Calculations on V2TaIr9 (P4/mmm) with PBEsol (remark: without LO-TO splitting) yield a highest Γ-point phonon frequency of 273 cm^-1.
With HSE06, we obtain for MnS2 (P6_3mc) (spin spiral, turn angle 90°) a max. atomic spin moment ms of 3.386 Bohr magnetons. Experiment gives MnS2 (pyrite, Pa-3) an ordered moment of 5 μB (for Mn).